First-principles data

We ran HSE06 hybrid DFT on yttrium copper arsenide (YCu2As2) in No. 164 (remark: doubtful: it includes the strain energy of another functional's geometry) and found that its formation energy is -0.73 eV/atom. We ran N12 on the (010) surface of In5N2AsSb2 in Cm (8.0 Å film) and found that its electron affinity (EA) is 4.00 eV.